First-principles data

zinc-blende AlP, oxygen at an interstitial site, uncharged / r2SCAN (remark: rough, as an atom is too loosely held to be harmonic; its structure depends on the supercell's size) / O self-force constant along the softest principal axis: 0.6 eV/Å² / intermediate principal value of the onsite force-constant tensor Φ_ii of the oxygen atom: 1.4 eV/Å² / on-site force constant of O along the stiffest direction: 59.5 eV/Å²
AlN (aluminum nitride), oxygen incorporated on the nitrogen sublattice, charge state +1 / PBEsol / O self-force constant along the softest principal axis: 12.0 eV/Å² / intermediate principal value of the onsite force-constant tensor Φ_ii of the oxygen atom: 12.2 eV/Å² / on-site force constant of O along the stiffest direction: 12.2 eV/Å²